Task: estimate the PET-OMAD-S (machine-learned potential) result for ordered Ta₀.₅Nb₀.₅SiC₂ in P3m1.
Answer: K_0 201 GPa

Task: estimate the DFT-HSE06 result for half-Heusler MgPtSn.
Answer: K_0 101 GPa

Q: What does DFT-PBEsol give for Tl2GeCl5Br in I4mm?
A: The K_0 is 18 GPa.

Q: What does DFT-HSE06 give for ordered InAs₀.₇₅P₀.₂₅ in Pm3̄m?
A: The K_0 is 76 GPa.

Q: What does DFT-PBEsol give for ordered Ta₀.₅Nb₀.₅As₀.₂₅P₀.₇₅ in Pmm2?
A: The K_0 is 204 GPa.

Q: What does DFT-PBEsol give for In₂GaN₃ in Pm?
A: The K_0 is 148 GPa.

Task: estimate the MACE-MPA-0 (machine-learned potential) result for MgRh₂O₆ in P3̄1m.
Answer: K_0 113 GPa

Task: estimate the DFT-PBEsol result for MoTi₄C₅ in I4/m.
Answer: K_0 291 GPa

Task: estimate the DFT-PBEsol result for NiAuAl₂ in P3m1.
Answer: K_0 128 GPa

Q: What does SevenNet-l3i5 (machine-learned potential) give for ZrTiGe in I4/mmm?
A: The K_0 is 123 GPa.

Q: What does DFT-PBEsol give for Mg₂Cd₂Hg₂Te₅S in C2?
A: The K_0 is 42 GPa.

Q: What does PET-OMat-S (machine-learned potential) give for Sc₂S₂Te in P3̄m1?
A: The K_0 is 66 GPa.